Calculations on Co$_{2}$Ga$_{3}$V (P4/mmm) with r2SCAN+rVV10 yield a DOS within ~0.4 eV of E$_{F}$ of 0.562 states/eV per atom.
With AM05, we obtain for B$_{12}$C$_{2}$LiNa (Pm) (remark: doubtful: it includes the strain energy of another functional's geometry) an excess enthalpy over a mechanical mixture of Amm2 LiB$_{6}$C and Amm2 NaB$_{6}$C of -0.706 meV atom⁻¹.
Calculations on a (0 0 1) slab of AuPd$_{8}$Sn$_{2}$ (Immm) (thickness t = 17.9 Å) with HSE06 (remark: doubtful: it includes the strain energy of another functional's geometry) yield a surface formation energy of 1.4 J/m^2.
Calculations on FeGa$_{7}$N (I4mm) with HSE06 yield a maximum spin magnetic moment on a single atom of 3.182 μB.